InGaAl2P4 (P-4m2) | r2SCAN0 | calculated lowest direct band-gap energy E_dir: 3.243 eV